{"compound": "KSc9Zr4O2", "space_group": "P-6m2", "method": "r2SCAN", "percentage of total facet area from the dominant form in the equilibrium morphology [%]": 70, "equilibrium crystal shape (ECS) elongation": 1, "energy of formation of a 5 nm nanocrystal [eV atom⁻¹]": -0.576}
{"compound": "RbTa7Mo2N10", "space_group": "P-6m2", "method": "r²SCAN+rVV10", "percentage of total facet area from the dominant form in the equilibrium morphology [%]": 78, "equilibrium crystal shape (ECS) elongation": 1, "Wadell sphericity of the Wulff polyhedron": 0.54, "energy of formation of a 5 nm nanocrystal [eV atom⁻¹]": -1.007}